DFT results

## perovskite-phase LaLuO3, film orientation: (110), biaxial strain: 0%, space group: P-1, axes: pseudocubic with a ≤ b, single domain, fixed strain, 0 K
DFT-LDA results
remark: not checked against measurements
lowest principal static permittivity: 25.6
middle principal static permittivity: 28.7
highest principal static permittivity: 35.2

## (In, F) co-substituted perovskite SrZrO3 (1 In on Zr sites and 1 F on O sites per 8 formula units), lowest-energy config. found, stress = 0, SG P1, pseudocubic a ≤ b ≤ c, single domain, 0 K, const. strain
DFT (PBEsol) results
remark: the same calculation in r2SCAN+rVV10 missed its lab check; the cell is polar, so this may be a frozen ferroelectric's response
lowest principal static permittivity: 28.0
middle principal static permittivity: 31.0
highest principal static permittivity: 36.0